Calculated properties

Q: What does LDA give for the (0 1 1) facet of orthorhombic Y$_{2}$Ir$_{2}$Al intermetallic (space group Immm, no. 71)?
A: The surface energy per unit area is 1.73 J/m^2.

Q: What does r2SCAN+rVV10 give for the (10$\bar{1}$2) facet of hexagonal titanium diberyllide (TiBe$_{2}$) (space group P6/mmm, no. 191)?
A: The surface energy per unit area is 2.65 J/m^2.

Q: What does r²SCAN give for the (013) surface of K2CuAsSe4 (space group Fddd)?
A: The surface energy per unit area is 0.21 J/m^2.

Q: What does r²SCAN give for the (0 0 1) facet of monoclinic K$_{2}$Hf$_{3}$Se$_{6}$ (potassium hafnium selenide) (space group C2/m, no. 12)?
A: The surface energy per unit area is 0.31 J/m^2.

Q: What does r²SCAN give for the (0 1 0) facet of triclinic Ag2 Cd1 S3 Se1 Si1 (space group P1, no. 1)?
A: The surface energy per unit area is 0.37 J/m^2.

Task: estimate the r²SCAN result for the (10$\bar{1}$0) facet of hexagonal Hf5 N1 Si3 (space group P6$_{3}$/mcm, no. 193).
Answer: surface energy per unit area 2.17 J/m^2

Q: What does r²SCAN give for the (0 2 1) facet of orthorhombic BiGaO$_{4}$ (bismuth gallium oxide) (space group Cmmm, no. 65)?
A: The surface energy per unit area is 0.91 J/m^2.

Task: estimate the r²SCAN result for the (2 0 1) facet of monoclinic C5 N3 Ti16 (space group Cm, no. 8).
Answer: surface energy per unit area 2.23 J/m^2

Q: What does r²SCAN give for the (1 1 0) facet of monoclinic YRh$_{16}$Pt$_{7}$ intermetallic (space group Cm, no. 8)?
A: The surface energy per unit area is 2.22 J/m^2.

Task: estimate the LDA result for the (3 1 $\bar{3}$) facet of monoclinic YAl$_{3}$N$_{4}$ (yttrium aluminum nitride) (space group Cm, no. 8).
Answer: surface energy per unit area 1.47 J/m^2

Q: What does r²SCAN give for the (0 1 1) facet of orthorhombic As1 In3 O7 (space group C222$_{1}$, no. 20)?
A: The surface energy per unit area is 1.06 J/m^2.

Task: estimate the r²SCAN result for the (1 0 0) facet of monoclinic CuMnO$_{2}$ (copper manganese oxide) (space group C2/m, no. 12).
Answer: surface energy per unit area 0.40 J/m^2

Task: estimate the r²SCAN result for the (1 0 0) facet of monoclinic CeCoAl intermetallic (space group C2/m, no. 12) (no spin).
Answer: surface energy per unit area 1.29 J/m^2

Q: What does r²SCAN give for the (10-11) surface of Zr6NiAl2 (space group P-62m) (no spin)?
A: The surface energy per unit area is 1.92 J/m^2.

Q: What does r²SCAN give for the (2 1 0) facet of monoclinic As1 Cd2 Ge2 P3 (space group C2, no. 5)?
A: The surface energy per unit area is 0.71 J/m^2.

Q: What does r²SCAN give for the (10$\bar{1}$2) facet of hexagonal Pd$_{5}$AuIn$_{3}$ intermetallic (space group P6$_{3}$/mcm, no. 193)?
A: The surface energy per unit area is 1.22 J/m^2.